{"formula": "AlNbO4", "sg": "P-4m2", "xc": "PBEsol", "calculated VBM–CBM gap [eV]": 2.25}